Simulation summary

compound	space group	system	functional	remark	result
α-Ga2O3 (R-3c) with Zr on 1.56% of the Ga sites (6.5×10²⁰ cm⁻³)	-	periodic array of neutral dopants, at the undoped r2SCAN lattice, no spin-orbit coupling	LAK on r2SCAN geometries	not checked against measurements	mean position above E_v of the Zr d level in the conduction band 5.56 eV; bottom of the Zr d level in the conduction band, measured from the valence band maximum 5.52 eV; top of the Zr d states in the conduction band, measured from the valence band maximum 5.60 eV; electron occupancy of the resonant Zr d level in the CB 0.0 %; Zr site-projected character of the CB-resonant Zr d state 73 %
Ta monomer at a close-packed step on V(110)	-	-	transition-state theory on RPBE with PBEsol's prefactor	the same calculation in r2SCAN+rVV10 missed its lab check on barriers; the adatom is metastable, as it's lower once it enters or rearranges the surface; the prefactor is assumed, and may be tenfold off; only a scale, as the barrier is under 3 kT	interlayer mass-transport rate per path, exchange mechanism, downward, at 250 °C 1.4e+11 s⁻¹; interlayer mass-transport rate per path, exchange mechanism, downward, at 400 °C 2.4e+11 s⁻¹
the reaction SiHF* → SiH* + F* on Co/Si-terminated CoSi2(110)	-	-	RPBE//rev-vdW-DF2	not checked against measurements	reaction energy with each species adsorbed separately -0.26 eV
zinc-blende GeSi	-	Er_Si, ordered structure, charge state +1, off-center Er	r2SCAN + T-matrix	not checked against measurements; rough, as its electronic state depends on the k-points; the real, disordered material conducts heat much less well; sensitive to a small gap between the defect's levels	lowest-lying phonon scattering resonance frequency, phase-shift derived, sharp or broad 1.2 THz
a 2-atom W cluster on graphene	-	lowest heaped or upright form	r2SCAN+rVV10	-	minimum W–W distance within the cluster 2.14 Å; d_min to surface C 2.39 Å; Σq_Bader over the cluster atoms 0.42 e; Hirshfeld net spin population N↑ − N↓ of the cluster 0.6 μ_B; adhesion energy relative to the free cluster frozen in its supported geometry (positive = bound) 1.13 eV
an As vacancy with added H near the interface of Al2O3 on In-terminated InAs(001)	-	2.0 Å into the InAs from interface 1, the upper cation-terminated (001) face of InAs against Al2O3	HSE06 hybrid DFT	one site in one model; includes a wider rearrangement of the stack; the passivant doesn't stay bonded at the defect; its depth differs with its charge; not checked against measurements	dissociation energy for release of a free H atom, defect charge q = -2 in both initial and final states 4.04 eV
near-interface Si dangling bond backed by three Si, HfO2 on Si(001)	-	0.7 Å into the Si from interface 2, the lower (001) face of Si against HfO2, total charge 0, reaction: Si-H + NH3 → Si-NH2 + H2	r2SCAN meta-GGA	one path at one site in one model; an end point may not be fully relaxed; the products have a lower arrangement; not checked against measurements	ΔE_rxn 0.01 eV
amorphous In-Ga-Zn-O (In:Ga:Zn = 1:1:2)	-	O atom (bonded to 3 In and 1 Zn; 3.17 Å from the defect) at an O vacancy (charge 0; the missing O was bonded to 2 In, 1 Ga and 1 Zn; nearest metals Ga at 1.6 Å, In at 1.9 Å, Zn at 2.3 Å, In at 2.7 Å and Ga at 3.0 Å)	r2SCAN meta-GGA	not checked against measurements; a learned potential made the glass; includes a lasting rearrangement of the glass; with the core hole its sign may differ	initial-state ΔBE(O 1s) vs. the O mean in the defect-free film -0.53 eV; defect-induced initial-state shift in the O 1s binding energy of the same atom -0.01 eV
wurtzite AlN	P63mc	Li on Al's site, net spin 2 μB at charge 0 and 1 μB at charge -1	DD-r2SCAN	such values missed their lab check	Franck–Condon energy E_FC in final charge state 0, from the ground-state geometry of initial charge state -1 0.82 eV; S (q = 0, from the q = -1 geometry) 13; ħΩ (charge 0, 0/-1 configuration coordinate) 58 meV; Franck–Condon energy E_FC in final charge state -1, from the ground-state geometry of initial charge state 0 0.89 eV; S (q = -1, from the q = 0 geometry) 13; ħΩ (charge -1, 0/-1 configuration coordinate) 64 meV
monoclinic (P21/c) ZrO2 with Na on 6.25% of the cation sites and compensating vacancies on 4.69% of the O sites	-	stress-free, one quasi-random Zr30Na2O61 cell	r2SCAN+rVV10	-	ECN of Na 5.3; mean Na bond length 2.270 Å; ECN of Zr 6.5; mean Zr bond length 2.131 Å; ECN of O 3.4; mean O bond length 2.137 Å
a single Os adatom on Cu(110)	-	-	RPBE	the same calculation in r2SCAN+rVV10 missed its lab check on metal adatoms; the adatom is metastable, as it's lower once it enters or rearranges the surface	adatom adsorption energy, E_ads = E(slab+atom) − E(slab) − E(atom) -4.257 eV
h-BN	P63/mmc	N on B's site next to a vacancy of B, at the measured lattice, charge +1, spin 1, about C2v symmetry, nucleus: N with 1 N at 1.39 Å and 2 B at 1.47 to 1.48 Å, 1.39 Å from the atom with the most spin, mean of 2 alike	PBEsol on HSE06 geometries	-	isotropic ¹⁴N hfcc -1.31 MHz; ¹⁴N anisotropic hyperfine constant b (A∥ = a + 2b) 2.64 MHz; quadrupolar coupling constant C_Q for nitrogen-14 3.52 MHz; ∫(ρ↑ − ρ↓) dV over the atom's Voronoi cell 0.100 electrons